DFT (PBEsol) predicts that the (100) surface of LiCuO2 (C2/m) (5.0 Å film) has a surface energy of 0.24 J/m².